Calculated properties

* Co4Pd5PtNi2 intermetallic (P1, triclinic), ordering with P1 symmetry, 25% of pairs unlike: PET-OMat-S (machine-learned potential) total energy with respect to the P1 configuration with 40% unlike-atom pairs -10.18 meV atom⁻¹